## Ca2F12In2LiNa [P3]
TM results
remark: doubtful: it includes the strain energy of another functional's geometry
E_f: -3.18 eV atom⁻¹

## Mo2Zn9Al3 [P-3m1], neutral Al-on-Zn antisite (next to 2 Al, 2 Mo and 6 Zn), 42-atom cell
r2SCAN results
mean density of states in a window of roughly ±0.4 eV centred on E_F: 0.278 states/eV per atom

## AgAlCo2(11-20) [P-6m2], 5.3 Å film
PBEsol results
mean density of states in a window of roughly ±0.2 eV centred on E_F: 1.105 states/eV per atom
spin polarization near E_F: -60.06 %
largest local magnetic moment (spin contribution): 1.479 μB

## GaB5N6 [P-62m]
r²SCAN+rVV10 results
remark: doubtful: the cell and its end members may not have kept one structure
ΔE_mix vs. P-6m2 BN and P-6m2 GaN: 158.4 meV per atom

## Al3BiGaP3 [R3m]
vdW-DF2 results
Voigt–Reuss–Hill shear modulus: 37.78 GPa
polycrystalline Young's modulus (Hill): 92.48 GPa
C11: 110.3 GPa
C12: 30.06 GPa
C13: 25.44 GPa
C33: 120.2 GPa

## Gd2SnS5 [Pbam], Ca substituting for Gd, 1 in 8
MACE-MPA-0 (machine-learned potential) results
substitution energy: 1.11 eV

## Mg3Y3Au2Ag [P-62m]
r2SCAN results
lattice constant a: 7.652 Å
lattice parameter c: 4.056 Å
volumetric mass density: 6.792 g/cm3
avg. NN distance r_NN: 2.907 Å
average distance from Mg to its 12 nearest neighbors: 3.189 Å

## GaInN3Y [P21]
HSE06 results
theoretical lowest direct band-gap energy E_dir: 2.808 eV

## CuIn2Te4 [P-42m]
MACE-MPA-0 (machine-learned potential) results
remark: doubtful: it relaxed to a cell whose proportions differ from the given one's by over 8%
mean atomic volume: 33.9 A^3/atom

## Ni6Pd(11-20) [R-3m], 3.8 Å film
r2SCAN results
magnetic moment per atom: 0.77 μB per atom

## Cd4SSe2Te [Cm]
mBJ results
hole eff. mass (directional harmonic avg.): 0.481 m0

## MgSn2 [R32], neutral Sn monovacancy (VSn) (next to 6 Mg and 6 Sn), 24-atom cell, Sn-rich
r2SCAN results
remark: doubtful: it includes the strain energy of another functional's geometry
formation enthalpy: 0.07 eV

## CuV5(010) [Cmmm], 18.0 Å film
vdW-DF-cx results
surface formation energy: 3.42 J/m2

## GeN2Sr6 [C2/m]
optB88-vdW results
mean density of states in a window of roughly ±0.2 eV centred on E_F: 0.554 states/eV per atom

## AlCTi3 [R-3m]
mBEEF results
mean density of states in a window of roughly ±0.4 eV centred on E_F: 0.661 states/eV per atom

## CdHfO5Ti [Cmc21]
PBEsol results
theoretical VBM–CBM gap: 3.03 eV